Calculated properties

PET-OMat-S (machine-learned potential) run on Fe3Pt3Sb2As (P-6, No. 174), lattice parameters set to Fe3Ni3Sb2As values (remark: without LO-TO splitting) finished: highest-frequency Γ mode without LO–TO splitting = 355 cm^-1
GGA-PBEsol run on CaZrRhAl (F-43m, No. 216) (remark: without LO-TO splitting) finished: highest-frequency Γ mode without LO–TO splitting = 301 cm^-1
GGA-PBEsol run on CdPb2S3 (Immm, No. 71), under biaxial strain of +0.8% in the (001) plane (remark: without LO-TO splitting) finished: highest-frequency Γ mode without LO–TO splitting = 233 cm^-1
PET-OMAD-S (machine-learned potential) run on In3Ga2AlSb6 (C222, No. 21) (remark: without LO-TO splitting) finished: highest-frequency Γ mode without LO–TO splitting = 296 cm^-1
HSE run on CsAg2ScP2O8 (P-3m1) (remark: without LO-TO splitting) finished: highest-frequency Γ mode without LO–TO splitting = 1153 cm^-1
r²SCAN run on KHBr2 (R-3m), -2.4% uniaxial strain along [1-100] (remark: doubtful: the cell may not be fully relaxed; without LO-TO splitting) finished: highest-frequency Γ mode without LO–TO splitting = 833 cm^-1
GGA-PBEsol run on Cs2NaSbSe4 (I-42m, No. 121) (remark: without LO-TO splitting) finished: highest-frequency Γ mode without LO–TO splitting = 244 cm^-1
r²SCAN run on AgCuIn2Se4 (I-4, No. 82), +1.5% shear, axes [001] and [100] (remark: without LO-TO splitting) finished: highest-frequency Γ mode without LO–TO splitting = 211 cm^-1
PET-MAD-S 1.6 (machine-learned potential) run on K2PoI6 (I4/m, No. 87) (remark: without LO-TO splitting) finished: highest-frequency Γ mode without LO–TO splitting = 144 cm^-1
r²SCAN run on CsAgCdO2 (C2/m, No. 12), lattice parameters set to CsNaCdO2 values (remark: without LO-TO splitting) finished: highest-frequency Γ mode without LO–TO splitting = 482 cm^-1
rVV10 run on Au2N2C2SO (Pm, No. 6), under biaxial strain of +1% in the (001) plane (remark: without LO-TO splitting) finished: highest-frequency Γ mode without LO–TO splitting = 2162 cm^-1
PET-MAD-S 1.6+D3(BJ) (machine-learned potential) run on Ca2In2S5 (P-3m1), +1.6% biaxial strain in the (0001) plane, other dimensions held (remark: without LO-TO splitting) finished: highest-frequency Γ mode without LO–TO splitting = 397 cm^-1